The (010) surface of iron nickel fluoride (FeNiF$_4$) (space group No. 65) (slab thickness = 10.1 Å) was studied in DFT (PBEsol), where its computed band gap equals 0.00 eV.

Within HSE06@PBE, the (100) surface of PbGeSSe (space group No. 31) (slab thickness = 8.0 Å) is found to have a computed band gap of 1.38 eV.